Q: What does DFT (LDA) give for Si₅C₇ (Pmm2)?
A: The electronic density of states near the Fermi level (within about 0.4 eV) is 0.109 states/eV per atom.

Q: What does hybrid DFT (HSE06) give for the (11-20) facet of ordered In₀.₇₅Al₀.₂₅As (P3m1) (8.4 Å film)?
A: The ionization energy is 5.60 eV.

Q: What does r2SCAN+SOC give for the neutral Hf vacancy (VHf) in Hf₆N₂O (P-31m) (27-atom cell)?
A: The electronic density of states near the Fermi level (within about 0.4 eV) is 0.574 states/eV per atom.

Q: What does BEEF-vdW give for Al5GaSi6P6 (Cm)?
A: The harmonic average of the effective mass of holes over crystal directions is 0.322 m₀ and the ΔE_mix vs. R3m AlSiP and R3m GaSiP is -2.698 meV/atom.